Computed values

- TiV2MoO10 (space group P4): r2SCAN+U capacity on filling it with Li 65 mAh/g